* metallic lead, slab model of the (001) surface, thickness t ≈ 7 Å: r²SCAN work function 3.79 eV
* CdO (Fm-3m), (110) surface, 10.1 Å film: PBE work function 4.95 eV
* Ga2 Ta3, slab model of the (100) surface, t ≈ 10 Å, outermost Ga atoms replaced with Pb: LDA work function 4.37 eV
* In3AsP2 (P4mm), (110) surface, 11.3 Å film: r²SCAN work function 4.36 eV
* HfN (P63/mmc), (10-10) surface, 10.9 Å film: PBEsol work function 3.17 eV [experiment: HfN (Fm-3m): work function 3.7 eV]
* ordered Sb2S1.5Se0.5Te, neutral Te-site vacancy (V(Te)) (6-fold site) in a sheet, supercell size: 20 atoms: HSEsol (remark: doubtful: the k-mesh, or the interpolation on it, may be too coarse) work function 4.84 eV
* ordered Hf0.5Ti0.5Se2, substitutional La on the Hf site (La(Hf)) in a sheet, 1 of 6 replaced: r²SCAN (remark: doubtful) work function 6.04 eV
* rock salt tin(II) selenide (No. 225), (110)-oriented surface, 10.5 Å thick: LDA (remark: doubtful) work function 4.30 eV [experiment: SnSe (Pnma): work function 3.9 eV]
* Ag1 Al3 (No. 12), (001)-oriented surface, 9.9 Å thick: vdW-DF-cx work function 3.99 eV
* Hf1 O4 W1, slab model of the (010) surface, ~10 Å thick ({110} of the parent tetragonal lattice): r²SCAN work function 3.40 eV
* Cu1 O2 Sn1 (No. 99), two-dimensional crystal, number of layers: 1: PBEsol+D3 work function 5.21 eV
* ordered Co2Hf0.5Zr0.5Si2 (No. 12), (010)-oriented surface, 5.5 Å thick: r²SCAN work function 4.54 eV
* C2 Ta1 Zr1 (No. 166), (10-10)-oriented surface, 4.6 Å thick: PBE work function 4.19 eV
* marcasite-type nickel diantimonide, (001)-oriented surface, 9.7 Å thick: PBE work function 4.57 eV
* N2 Nb1 V1 (No. 156), (11-20)-oriented surface, 7.7 Å thick: PBEsol work function 3.90 eV
* delta-titanium dihydride, (111)-oriented surface, 12.8 Å thick: PBEsol work function 4.25 eV